Computed values

Calculations on Tl₂Cd₃F₈ (No. 12) with r2SCAN yield a calculated band gap of 3.5 eV.
With r2SCAN, we obtain for Mg₄PdBi (No. 15) a nearest neighbours (Mg–Pd) of 2.64 Å and a nearest neighbours (Mg–Bi) of 3.01 Å.